DFT results

We ran vdW-DF3-opt2 on hafnium zirconium tantalum nitride (HfZrTaN3) (space group C2/c, #15) and found that its density of states within about 0.4 eV of the Fermi level is 0.357 states/eV per atom. When V3MoW (space group Cmcm) is calculated with r2SCAN+SOC, the density of states within about 0.4 eV of the Fermi level is 1.036 states/eV per atom and the energy of mixing from V3W2 and V3Mo2 in the I4/mmm structure is 3.848 meV/atom.